HISS gives Mg$_4$BaGeSi$_2$ (P4/mmm, No. 123) an electronic density of states near the Fermi level (within about 0.4 eV) of 0.104 states/eV per atom. r2SCAN+SOC gives Y$_8$CN$_3$ (R$\bar{3}$m, No. 166) an electronic density of states near the Fermi level (within about 0.4 eV) of 0.679 states/eV per atom. r2SCAN+SOC gives tin-site bismuth ($\mathrm{Bi_{Sn}}$) in Sn$_2$IrZr$_6$ (P$\bar{6}$2m, No. 189) (substituted fraction x = 1/6) an electronic density of states near the Fermi level (within about 0.4 eV) of 0.904 states/eV per atom. PBEsol gives AlMoTiN (P$\bar{3}$m1, No. 164) an electronic density of states near the Fermi level (within about 0.4 eV) of 0.604 states/eV per atom. r2SCAN+D3(BJ) predicts that a neutral W-on-Nb antisite (site 2 of 2) in NbWS4 (R3m) (36-atom cell) has an electronic density of states near the Fermi level (within about 0.4 eV) of 0.324 states/eV per atom. HSE06 gives Ti2InS (R3m) an electronic density of states near the Fermi level (within about 0.4 eV) of 0.529 states/eV per atom. PBEsol gives lithium-site magnesium ($\mathrm{Mg_{Li}}$) in RuBa$_2$LiO$_6$ (R$\bar{3}$m, No. 166) (substituted fraction x = 1/4) an electronic density of states near the Fermi level (within about 0.4 eV) of 0.507 states/eV per atom, a spin polarisation in the vicinity of the Fermi level of 28.87 %, a net spin magnetic moment per cell of 4.035 μB and a max. atomic spin moment m$_s$ of 0.729 μB. r²SCAN predicts that Rh$_5$V$_3$ (Amm2, No. 38) (remark: doubtful: a missing or small moment may come from starting with too little spin, or none) has an electronic density of states near the Fermi level (within about 0.4 eV) of 0.968 states/eV per atom. PBEsol predicts that ZrCrTa2C4 (C2/m, monoclinic) (remark: doubtful: it relaxed to a cell whose proportions differ from the given one's by over 8%) has an electronic density of states near the Fermi level (within about 0.4 eV) of 0.355 states/eV per atom, a spin polarisation in the vicinity of the Fermi level of 13.05 % and a max. atomic spin moment m$_s$ of 1.848 μB. HSE06 gives W$_6$Ta$_5$Ti (C2/m, No. 12) an electronic density of states near the Fermi level (within about 0.4 eV) of 0.740 states/eV per atom. r2SCAN+SOC gives palladium-site gold ($\mathrm{Au_{Pd}}$) (site 2 of 5) in Sn$_3$Pd$_{12}$Ca (P4/mmm, No. 123) (8.33% Au-doped) an electronic density of states near the Fermi level (within about 0.4 eV) of 0.331 states/eV per atom. PBEsol predicts that a neutral selenium-on-tin antisite defect ($\mathrm{Se_{Sn}}$) in a sheet of Sn$_2$TaSe$_6$ (periodic cell with 27 atoms) has an electronic density of states near the Fermi level (within about 0.4 eV) of 0.295 states/eV per atom. TM predicts that silicon-site sodium ($\mathrm{Na_{Si}}$) in AlCo$_2$Si$_2$ (P$\bar{3}$m1, No. 164) (16.7% Na-doped) has an electronic density of states near the Fermi level (within about 0.4 eV) of 0.577 states/eV per atom. optB88-vdW gives Ga substituting for Si (9-fold site) in ScRh3Si7 (R-3c) (1 in 28) an electronic density of states near the Fermi level (within about 0.4 eV) of 0.127 states/eV per atom. OFR2 gives the neutral hydrogen interstitial ($\mathrm{H_{i}}$) in CuRh$_4$Sr$_2$Sb$_3$ (P$\bar{4}$m2, No. 115) (periodic cell with 30 atoms) an electronic density of states near the Fermi level (within about 0.4 eV) of 0.635 states/eV per atom. r2SCAN+rVV10 predicts that SnPt$_4$La$_2$Si$_3$ (C222, No. 21) has an electronic density of states near the Fermi level (within about 0.4 eV) of 0.477 states/eV per atom. HSE06 predicts that a neutral scandium-on-indium antisite defect ($\mathrm{Sc_{In}}$) in In$_2$Sc$_4$O (I4/mmm, No. 139) (periodic cell with 35 atoms) has an electronic density of states near the Fermi level (within about 0.4 eV) of 0.393 states/eV per atom. PBEsol gives gold-site silver ($\mathrm{Ag_{Au}}$) (6-fold site) in Au$_3$Sb$_2$ (P2$_1$/c, No. 14) (substituted fraction x = 1/18) an electronic density of states near the Fermi level (within about 0.4 eV) of 0.378 states/eV per atom. optB86b-vdW predicts that Nb$_4$BaO$_6$ (P4/mmm, No. 123) has an electronic density of states near the Fermi level (within about 0.4 eV) of 0.267 states/eV per atom. OFR2 predicts that MoNbN$_2$ (Pmma, No. 51) has an electronic density of states near the Fermi level (within about 0.4 eV) of 0.429 states/eV per atom. HSE06 gives Sc3Rh4Ga (R-3m) (remark: doubtful: the average over energy may be far from the value at the Fermi level itself, and can even change the other way) an electronic density of states near the Fermi level (within about 0.4 eV) of 0.195 states/eV per atom. HISS gives silver-site lead ($\mathrm{Pb_{Ag}}$) in Ag$_4$Sc (I4/m, No. 87) (6.25% Pb-doped) an electronic density of states near the Fermi level (within about 0.4 eV) of 0.261 states/eV per atom. HSEsol predicts that Pd2Cu2Sn (C2/m) has an electronic density of states near the Fermi level (within about 0.4 eV) of 0.287 states/eV per atom. r2SCAN+SOC gives Na substituting for Rh in NbRh (P4/mmm) (1 in 16) an electronic density of states near the Fermi level (within about 0.4 eV) of 0.792 states/eV per atom.